First-principles data

At the r2SCAN + SOC level, GaSc3C (#221) (r2SCAN structure) (remark: its Fermi surface is small, so slight doping could change this greatly) shows an areal ballistic conductance for transport normal to the (001) plane of 0.0313 ×10¹⁵ S/m², an areal ballistic conductance for transport normal to the (110) plane of 0.0284 ×10¹⁵ S/m² and an areal ballistic conductance for transport normal to the (111) plane of 0.0291 ×10¹⁵ S/m². According to HSE06, Hf-site Cr (Cr_Hf) in monoclinic HfO2 (charge -2, spin 2, about C1 symmetry, nucleus: O with 2 Hf at 1.95 to 1.96 Å, 2.61 Å from the atom with the most spin) has a p-projected spin magnetization within the atom's PAW sphere of 0.011 electrons. At the harmonic transition-state theory on rev-vdW-DF2 level, the reaction Ir(acac)(CO)2* + O* → Ir(CO)2* + CH3C(O)2CHC(CH3)O* on Ir(111) (acac: acetylacetonate) (remark: this method missed its lab check on barriers; the path may rise further; only an estimate, as no saddle converged) shows a log10 of the forward reaction rate per site in s⁻¹ at unit coverages and 200 °C of -7.5, a log10 of the forward reaction rate per site in s⁻¹ at unit coverages and 300 °C of -3.9, a log10 of the forward reaction rate per site in s⁻¹ at unit coverages and 400 °C of -1.3 and a common logarithm of the rate constant of the back reaction in s⁻¹ per site, at 300 °C and unit coverages of 1.1. According to RPBE on r2SCAN+rVV10 geometries, a single W atom on free-standing graphene with a single C vacancy (biaxial tension, 4%) (remark: the same calculation in r2SCAN+rVV10 missed its lab check) has an E_ads at the most favorable site, referenced to the isolated atom, positive for binding of 8.81 eV, an ETS (through-sheet penetration, free atom = 0) of -5.88 eV, an energy of the lowest-energy site referenced to the adatom on the pristine sheet of -8.51 eV and a saddle-point energy for permeation through the sheet, relative to an adatom on the pristine sheet of -5.58 eV.